Simulation summary

tetragonal Ca₂TaPt₃Ge₄ (calcium tantalum platinum germanide) (space group P4̄m2, no. 115)
functional: r2SCAN meta-GGA
formation energy: -0.73 eV per atom